| crystal | symmetry | system | theory | remark | result | experiment |
|---|---|---|---|---|---|---|
| trigonal Te | P3121 | (10-11) surface, 14.8 Å film | revTPSS | - | work function 5.23 eV | Te (A8, P3121): work function 4.73 eV (thermionic) |
| WC-type VN (11-20) surface | - | 9.5 Å slab | revPBE | doubtful: it includes the strain energy of another functional's geometry | surface energy 3.08 J/m² | - |
| Al2RhRu3Ti2 | P4/mmm | gold-for-rhodium substitution, on 1 of 4 sublattice sites | r2SCAN+rVV10 | - | density of states within about 0.4 eV of the Fermi level 0.411 states/eV per atom | - |
| ordered Ga0.5Al0.5N (11-20) surface | P3m1 | 9.5 Å slab | HSE06@PBE | - | electron affinity 3.22 eV | - |